Simulation summary

a free-standing (110) film of 8 cation layers cut from monoclinic (P21/c) Hf0.5Zr0.5O2, Hf and Zr in alternate planes, with 1 × (3 O replaced by 2 N) on each face per 38 Å² cell by r2SCAN+rVV10 (remark: not checked against measurements) => cation layer 7 effective coordination number (layers numbered from the higher-vacuum-level side) 5.9, cation layer 8 effective coordination number (layers numbered from the higher-vacuum-level side) 4.8